HSE06 gives the point defect K_Cs in Cs2ZnPo2 (C2/c, monoclinic) (site fraction 1/12) a calculated max. energy gap near EF of 2.024 eV and a calculated E_gap (HOMO-LUMO) of 2.024 eV. r²SCAN+rVV10 gives the point defect V_La^0 in LaNi2Si2 (P4/nmm, tetragonal) (relative to the pure elements, supercell of 30 atoms) a defect formation energy of 4.93 eV. PET-MAD-S 1.6 (machine-learned potential) predicts that Pt3Au2Cu4 (C2/m, monoclinic) has an E_f of -0.08 eV/atom. PBEsol gives Fe10Ga5Sn (Immm, orthorhombic) an average bond length from Sn to its 12 closest atoms of 2.666 Å.